DFT results

* CsPbBr₂Cl (space group P4/mmm), under biaxial strain of +1.6% in the (100) plane: SevenNet-0+D3(BJ) (machine-learned potential) volume 41.1 Å³/atom
* HfPd₂Te₄Se₂ (space group P3m1), under biaxial strain of -0.8% in the (0001) plane: LDA density of states within about 0.2 eV of the Fermi level 0.485 states/eV per atom